DFT results

TiPbO₄ (Cmmm) by HSE => computed band gap 2.43 eV
CsI (Pm3̄m), on the lattice of TlI by r²SCAN => mean electron effective mass 0.42 m_e; vs experiment: unstrained CsI (CsCl type, Pm-3m): electron mass = 0.42 m_e (band mass, not polaron mass)
PbSi₃Ge₄ (Amm2) by B3LYP (remark: doubtful: the k-mesh, or the interpolation on it, may be too coarse) => computed smallest direct gap 0.605 eV
GdTa3O9 (P21/m) by PBE+U => computed gap between filled and empty bands at the mesh's k-points, which can be wider than the band gap (0 if under 0.1 eV) 3.33 eV